Simulation summary

At the HSE06 on r2SCAN geometries level, an O atom (neighbours Ga at 1.85 Å (which has 4 O), Ga at 1.99 Å (5 O), In at 2.23 Å (6 O), In at 2.47 Å (5 O); 3.33 Å from the defect) at an O vacancy (charge +2; the missing O was bonded to 2 Ga and 1 Zn; nearest metals Zn at 2.3 Å, Ga at 2.5 Å, Ga at 2.7 Å, In at 3.3 Å and Ga at 3.8 Å) in low-density a-InGaZnO4 model with ρ = 5.24 g·cm⁻³ (remark: such values missed their lab check; a learned potential made the glass; includes a lasting rearrangement of the glass) shows a quadrupole coupling C_Q of ¹⁷O of -2.96 MHz and a field-gradient asymmetry η of 0.57.